Calculated properties

4H-silicon carbide, (O_i + V_Si) complex, 4H polytype, charge -1, spin 1/2, on the hexagonal site of Si, about Cs symmetry, nucleus: C with 4 Si at 1.87 to 1.89 Å, 2.87 Å from the atom with the most spin, mean of 2 alike
functional: PBEsol on HSE06 geometries
isotropic ¹³C hyperfine coupling a: 16.1 MHz
axial ¹³C hyperfine coupling b (A∥ = a + 2b): 3.08 MHz
net spin on the atom (in its Voronoi cell): 0.032 electrons